Calculated properties

According to r2SCAN and r2SCAN+rVV10, tetragonal BiAl2As [#122] (remark: signs depend on the cell's orientation) has a linear electro-optic coefficient r41 of 1.26 pm/V and a linear electro-optic coefficient r63 of 1.13 pm/V.

At the r²SCAN level, CaCO3 [P-1] (remark: has imaginary modes) shows a wavenumber of the most imaginary phonon mode of -28 cm⁻¹, a largest phonon frequency in the Brillouin zone of 1620 cm⁻¹ and a maximum ωLO(Γ) of 1620 cm⁻¹.